First-principles data

Compound, Symmetry, Case, Method, Remark, Result
monoclinic ZrO2, P21/c, "interstitial C, net spin 0 μB at charge +4 and 1 μB at charge +3, in a metastable form at charge +3", DFT (r2SCAN), one charge is never the lowest (negative U); this method missed its lab check, trap level Et − Ev (+4/+3) 2.31 eV; trap depth Ec − Et (+4/+3) 1.84 eV
MgZn7Se8, F-43m, "Ta on Mg's site, an ordered alloy", DD-RSH-CAM, "spin-orbit coupling matters here, and is left out; less sure for a partly filled d or f shell", trap level Et − Ev (+3/+2) 0.67 eV; trap depth Ec − Et (+3/+2) 2.53 eV; trap level Et − Ev (+2/+1) 1.20 eV; trap depth Ec − Et (+2/+1) 2.00 eV; trap level Et − Ev (+1/0) 2.96 eV; trap depth Ec − Et (+1/0) 0.24 eV
corundum (Al₂O₃), -, "Cu on the Al site, total spin moment of 1 μB in the +1 charge state and 2 μB in the 0 charge state", hybrid DFT (HSE06), -, trap level Et − Ev (+1/0) 0.33 eV; trap depth Ec − Et (+1/0) 7.78 eV
zinc-blende SZn, -, "pair made of Ag on the Zn site and Al on the Zn site, most stable geometry for each charge state", DD-r2SCAN, not checked against measurements, "trap level Et − Ev (+1/0) 0.44 eV; pressure coefficient of ε(+1/0) − EV -7 meV/GPa; d(EC − ET)/dp, +1/0 level 69 meV/GPa"
an extra Co atom in densified amorphous SiO2, -, mean over cells' lowest sites, HSE06 on r2SCAN geometries, not checked against measurements; the glass is a bond-switching model, trap level Et − Ev (+2/+1) 3.20 eV; trap level Et − Ev (+1/0) 4.75 eV; trap level Et − Ev (0/-1) 5.94 eV
wurtzite GaN, -, "pair made of Ca on the Ga site and Sn on the Ga site, most stable geometry for each charge state", DD-r2SCAN, not checked against measurements, "trap level Et − Ev (+1/0) 0.54 eV; pressure coefficient of ε(+1/0) − EV -2 meV/GPa; d(EC − ET)/dp, +1/0 level 40 meV/GPa"
ordered Hf₀.₅Zr₀.₅O₂, No. 2, "Li on the Zr site, chemically ordered alloy", hybrid DFT (HSE06), the host's gap may be too narrow, trap level Et − Ev (-1/-3) 1.70 eV; trap depth Ec − Et (-1/-3) 3.75 eV
c-Si, -, "pair made of Ge on a lattice site and Cl at an interstitial site, total spin moment of 0 μB in the +1 charge state and 1 μB in the 0 charge state", hybrid DFT (HSE06), the pair isn't bound at some charges; depends on the cell's size, trap level Et − Ev (+1/0) 1.09 eV; trap depth Ec − Et (+1/0) 0.05 eV
4H-CSi, No. 186, "pair made of P on the C site and H at an interstitial site, C_h site, net magnetic moment 0 μB at q = +2 and 1 μB at q = +1, not the lowest-energy form but a metastable one at q = +2", DD-r2SCAN, one charge is never the lowest (negative U); the pair isn't bound at some charges, trap level Et − Ev (+2/+1) 1.73 eV; trap depth Ec − Et (+2/+1) 1.78 eV
alpha-quartz O₂Si, -, "pair made of As on the Si site and Ga on the Si site, most stable geometry for each charge state", hybrid DFT (HSE06), not checked against measurements, "trap level Et − Ev (+1/0) 0.49 eV; pressure coefficient of ε(+1/0) − EV 20 meV/GPa; d(EC − ET)/dp, +1/0 level 85 meV/GPa"
N₂OSi₂, No. 36, "pair made of F on the O site and F on the O site, most stable geometry for each charge state", DD-r2SCAN, the pair may not be bound; its two charges lie on unlike sites or axes; not checked against measurements, "trap level Et − Ev (0/-2) 5.45 eV; pressure coefficient of ε(0/-2) − EV -10 meV/GPa; d(EC − ET)/dp, 0/-2 level 73 meV/GPa"
c-In₂O₃, -, "pair made of Ga on the In site and Mo on the In site, most stable geometry for each charge state", DFT (r2SCAN), its two charges lie on unlike sites or axes; not checked against measurements, "trap level Et − Ev (+3/+2) 1.09 eV; pressure coefficient of ε(+3/+2) − EV -27 meV/GPa; d(EC − ET)/dp, +3/+2 level 60 meV/GPa"
Aurivillius-phase SrBi2Ta2O9, Cmc21, Li on Bi's site, r2SCAN with HSE06 band edges, a charge may not be stable; the host's gap is unsure; the carriers probably lie mostly on the host's atoms, trap level Et − Ev (+3/+2) 0.95 eV; trap depth Ec − Et (+3/+2) 2.81 eV; trap level Et − Ev (+2/-2) 1.14 eV; trap depth Ec − Et (+2/-2) 2.63 eV
C, Fd-3m, "Zn on C's site, net spin 1 μB at charge -1 and 0 μB at charge -2", HISS, this method missed its lab check, trap level Et − Ev (-1/-2) 3.32 eV; trap depth Ec − Et (-1/-2) 2.70 eV
vacancy–substitutional complex V_Te–Ti_Mo in a freestanding 2H-MoTe₂ sheet, -, -, dielectric-dependent range-separated hybrid r2SCAN, such values missed their lab check, trap level Et − Ev (+2/+1) -0.19 eV; trap depth Ec − Et (+2/+1) 2.09 eV; (+2/+1) charge transition level relative to the vacuum level -5.59 eV; trap level Et − Ev (+1/0) 0.51 eV; trap depth Ec − Et (+1/0) 1.39 eV
substitutional defect Lu_Mo in an unsupported 2H-MoS₂ sheet one monolayer thick, -, -, rev-vdW-DF2, such values missed their lab check, trap level Et − Ev (+1/0) -0.15 eV; trap depth Ec − Et (+1/0) 1.88 eV; (+1/0) charge transition level relative to the vacuum level -6.31 eV; trap level Et − Ev (0/-1) 0.67 eV; trap depth Ec − Et (0/-1) 1.06 eV; (0/-1) charge transition level relative to the vacuum level -5.49 eV